Calculated properties

Q: What does r2SCAN meta-GGA give for an O atom (bonded to 1 Ga and 2 Zn; 3.02 Å from the defect) at an O vacancy (charge +2; the missing O was bonded to 2 Ga and 1 Zn; nearest metals Ga at 2.3 Å, Ga at 2.8 Å, Zn at 3.4 Å and In at 4.0 Å) in low-density non-crystalline InGaZnO<sub>4</sub> (mass density 5.24 g/cm³) (remark: not checked against measurements; a learned potential made the glass; without the cell's charged background, about 0.2 eV higher per unit of positive charge; with the core hole its sign may differ)?
A: The initial-state O 1s binding energy relative to the average for oxygen in the defect-free film is -0.24 eV and the O 1s binding energy shift without final-state effects, relative to the same atom in the absence of the defect is -0.10 eV.